When P substituting for S (site 1 of 3) in a sheet of TaWS3Se (1 in 18) is calculated with r²SCAN+SOC (remark: doubtful), the vacuum work function is 5.69 eV.
We ran r²SCAN on a (010)-oriented Pd3Au2Al surface (Cmmm) (12.4 Å thick film) and found that its density of states within about 0.2 eV of the Fermi energy is 0.266 states/eV per atom.
When the (001) surface of RuAsSe (P21/c) (14.1 Å film) is calculated with HSE, the calculated bandgap energy is 0.00 eV.
When Ga substituting for Hg (site 1 of 2) in MgCd3Hg2S6 (Cm) (1-in-6 replacement) is calculated with HSE, the calculated largest energy gap near the Fermi level is 1.598 eV and the calculated energy gap between occupied and unoccupied states is 0.000 eV.
We ran r²SCAN+D3(BJ)-ATM on ZrSn3S4Se4 (C2/m) and found that its E_f is -0.75 eV atom⁻¹.
We ran GGA-PBEsol on the (001) surface of ScSnTe (P4/nmm) (8.8 Å film) and found that its surface energy is 0.53 J m-2.
We ran EAM (force field) on Pd4Au (Immm) and found that its VRH shear modulus G is 41.96 GPa, its polycrystalline Young's modulus (Hill) is 117.0 GPa, its Poisson's ratio (Voigt–Reuss–Hill average) is 0.394, its isotropic aggregate V_P is 4.192 km s⁻¹, its aggregate shear-wave velocity V_S is 1.754 km s⁻¹ and its Debye temperature from elastic constants is 238.7 K.
When Cu2HgGeTe2S2 (Fmm2) is calculated with r²SCAN, the average distance between Te and its 4 nearest neighbours is 2.622 angstrom.
When a neutral S-site vacancy in La3Sb2S (P-3m1) (24-atom simulation cell) is calculated with r²SCAN, the average outward relaxation of the first-neighbor shell around the defect is 0.067 angstrom and the displacement d_max of the most displaced host atom is 0.068 angstrom.
When Te substituting for As (next to 4 Ga) in ordered In0.4Ga0.6As0.4Sb0.6 (Cm) (1-in-6 replacement) is calculated with DFT-LDA, the calculated energy gap between occupied and unoccupied states is 0.000 eV.
When Zr substituting for La in LaIrAl6 (P4/mmm) (1 in 4) is calculated with mBEEF (remark: doubtful: it includes the strain energy of another functional's geometry), the substitutional energy is 1.73 eV.
When Fe2STe (P4mm) is calculated with r²SCAN+D3(BJ), the mean atomic volume is 18.6 Å^3/atom.